DFT results

Task: estimate the WC result for HfTaGa (Ima2).
Answer: D(E) averaged from about 0.2 eV below to about 0.2 eV above EF 0.413 states/eV per atom

Q: What does LDA give for Ta2GaC MAX phase?
A: The D(E) averaged from about 0.2 eV below to about 0.2 eV above EF is 0.378 states/eV per atom.

Task: estimate the PBEsol result for Pd2MgCu3 (P4/mmm).
Answer: D(E) averaged from about 0.2 eV below to about 0.2 eV above EF 0.331 states/eV per atom

Q: What does r2SCAN give for orthorhombic Hf3CO2 (Immm, orthorhombic)?
A: The D(E) averaged from about 0.2 eV below to about 0.2 eV above EF is 0.274 states/eV per atom.

Q: What does PBEsol give for CoNi3Cu2Sn2 (Fmmm) (at 3 GPa)?
A: The D(E) averaged from about 0.2 eV below to about 0.2 eV above EF is 0.437 states/eV per atom.

Q: What does optB88-vdW give for tetragonal ScTi2Si2 (P4/mbm, tetragonal)?
A: The D(E) averaged from about 0.2 eV below to about 0.2 eV above EF is 1.091 states/eV per atom.

Q: What does mBEEF give for rock-salt zinc monoselenide (under biaxial strain of +2% in the (001) plane)?
A: The D(E) averaged from about 0.2 eV below to about 0.2 eV above EF is 0.285 states/eV per atom, the mean carrier speed at the Fermi energy is 3.859 10⁵ m/s, the E_strain is 5.148 meV per atom and the average in-plane stress (tensile positive) is 2.221 GPa.

Task: estimate the r2SCAN+SOC result for tetragonal NbNi (P4/mmm, tetragonal).
Answer: D(E) averaged from about 0.2 eV below to about 0.2 eV above EF 0.907 states/eV per atom and mean carrier speed at the Fermi energy 4.407 10⁵ m/s

Task: estimate the MS-B86bl result for AgPdZn2 (P4/mmm).
Answer: D(E) averaged from about 0.2 eV below to about 0.2 eV above EF 0.329 states/eV per atom

Task: estimate the PBEsol result for tetragonal Ti5S4 (I4/m, tetragonal).
Answer: D(E) averaged from about 0.2 eV below to about 0.2 eV above EF 0.783 states/eV per atom, G_Hill 55.26 GPa, Hill-averaged Young's modulus 141.0 GPa, elastic stiffness coefficient c11 155.5 GPa, elastic stiffness coefficient c12 97.58 GPa and elastic stiffness coefficient c13 57.85 GPa

Task: estimate the rSCAN result for cubic IrPdCuGa (F-43m, cubic).
Answer: D(E) averaged from about 0.2 eV below to about 0.2 eV above EF 0.335 states/eV per atom and mean carrier speed at the Fermi energy 5.918 10⁵ m/s

Task: estimate the r2SCAN+SOC result for EuAgSeF (P4/nmm) (+3% uniaxial strain along [110], other dimensions held).
Answer: D(E) averaged from about 0.2 eV below to about 0.2 eV above EF 1.336 states/eV per atom, maximum atom-resolved spin moment 6.520 Bohr magnetons and largest single-atom μ_orb (magnitude) 0.175 Bohr magnetons

Q: What does HISS give for hexagonal TiAl2 (P6_222, hexagonal)?
A: The D(E) averaged from about 0.2 eV below to about 0.2 eV above EF is 0.569 states/eV per atom.

Q: What does HSE06 give for orthorhombic WCo (Pmma, orthorhombic)?
A: The D(E) averaged from about 0.2 eV below to about 0.2 eV above EF is 0.627 states/eV per atom and the mean carrier speed at the Fermi energy is 5.095 10⁵ m/s.

Q: What does HSE06 give for orthorhombic MgRuGa (Pmmm, orthorhombic)?
A: The D(E) averaged from about 0.2 eV below to about 0.2 eV above EF is 0.324 states/eV per atom, the mean carrier speed at the Fermi energy is 7.405 10⁵ m/s, the G_Hill is 56.25 GPa, the Hill-averaged Young's modulus is 144.1 GPa, the Voigt-Reuss-Hill Poisson ratio ν_VRH is 0.281 and the aggregate compressional wave velocity VP is 5.539 km/s.

Task: estimate the HISS result for Ba2TaSnO6 (P4/mmm) (+1.5% uniaxial strain along [110]).
Answer: D(E) averaged from about 0.2 eV below to about 0.2 eV above EF 0.082 states/eV per atom, E_strain 2.325 meV per atom and uniaxial normal stress (compression negative) 3.565 GPa

Q: What does r2SCAN give for tetragonal Ba2IrZnN (P4/mmm, tetragonal)?
A: The D(E) averaged from about 0.2 eV below to about 0.2 eV above EF is 0.437 states/eV per atom.

Task: estimate the WC result for ZrAg5 (P-62m).
Answer: D(E) averaged from about 0.2 eV below to about 0.2 eV above EF 0.640 states/eV per atom

Task: estimate the HSE06 result for trigonal Ga2AlN2Sb (P3m1, trigonal).
Answer: D(E) averaged from about 0.2 eV below to about 0.2 eV above EF 0.187 states/eV per atom

Q: What does vdW-DF3-opt2 give for orthorhombic Sr3Ga2SnSi (Imm2, orthorhombic) (under +2.25% shear between [001] and [100])?
A: The D(E) averaged from about 0.2 eV below to about 0.2 eV above EF is 0.308 states/eV per atom, the E_strain is 1.227 meV per atom and the shear stress τ is 0.620 GPa.

Task: estimate the r2SCAN result for tetragonal ZrTe4 (P4/mcc, tetragonal).
Answer: D(E) averaged from about 0.2 eV below to about 0.2 eV above EF 0.197 states/eV per atom, G_Hill 23.08 GPa, Hill-averaged Young's modulus 54.23 GPa, elastic stiffness coefficient c11 73.82 GPa, elastic stiffness coefficient c12 14.74 GPa and elastic stiffness coefficient c13 2.19 GPa

Task: estimate the r2SCAN result for hexagonal Mg3In (P6_3/mmc, hexagonal) (using the Ti3In cell parameters).
Answer: D(E) averaged from about 0.2 eV below to about 0.2 eV above EF 0.385 states/eV per atom

Q: What does TM give for Au5InAl4 (P4/mmm)?
A: The D(E) averaged from about 0.2 eV below to about 0.2 eV above EF is 0.342 states/eV per atom.

Task: estimate the HISS result for half-Heusler MgAuSn.
Answer: D(E) averaged from about 0.2 eV below to about 0.2 eV above EF 0.293 states/eV per atom and mean carrier speed at the Fermi energy 11.94 10⁵ m/s

Q: What does PBEsol give for monoclinic FrAgF5 (C2/m, monoclinic) (under biaxial strain of +1% in the (010) plane)?
A: The D(E) averaged from about 0.2 eV below to about 0.2 eV above EF is 0.073 states/eV per atom, the E_strain is 0.391 meV per atom and the average in-plane stress (tensile positive) is 0.327 GPa.

Task: estimate the HLE17 result for rhombohedral AuInSe2 (R3m, rhombohedral).
Answer: D(E) averaged from about 0.2 eV below to about 0.2 eV above EF 0.166 states/eV per atom and mean carrier speed at the Fermi energy 2.137 10⁵ m/s

Q: What does PBEsol give for trigonal Y2LuAuZn2 (P-3m1, trigonal)?
A: The D(E) averaged from about 0.2 eV below to about 0.2 eV above EF is 0.742 states/eV per atom, the G_Hill is 34.96 GPa, the Hill-averaged Young's modulus is 91.49 GPa, the elastic stiffness coefficient c11 is 132.1 GPa, the elastic stiffness coefficient c12 is 56.86 GPa and the elastic stiffness coefficient c13 is 51.11 GPa.

Q: What does rVV10 give for trigonal RuCuAl (P-3m1, trigonal)?
A: The D(E) averaged from about 0.2 eV below to about 0.2 eV above EF is 0.604 states/eV per atom.

Q: What does r2SCAN give for MgTi2Ta (Cmmm) (on the lattice of MgSc2Ta)?
A: The D(E) averaged from about 0.2 eV below to about 0.2 eV above EF is 0.844 states/eV per atom, the mean carrier speed at the Fermi energy is 2.484 10⁵ m/s, the ħω_p (directional average) is 2.892 eV and the direction-averaged ρλ is 17.57 10⁻¹⁶ Ω m².

Q: What does LDA give for orthorhombic Zr2Zn3In (Pmm2, orthorhombic)?
A: The D(E) averaged from about 0.2 eV below to about 0.2 eV above EF is 0.553 states/eV per atom.

Task: estimate the PBEsol result for cubic ordered Hf0.5Zr0.5Mn2 (F-43m, cubic).
Answer: D(E) averaged from about 0.2 eV below to about 0.2 eV above EF 1.074 states/eV per atom, spin polarisation of the electronic states near the Fermi level 36.75 % and maximum atom-resolved spin moment 0.776 Bohr magnetons

Q: What does PBEsol give for orthorhombic FrPdO2 (Cmcm, orthorhombic)?
A: The D(E) averaged from about 0.2 eV below to about 0.2 eV above EF is 0.713 states/eV per atom.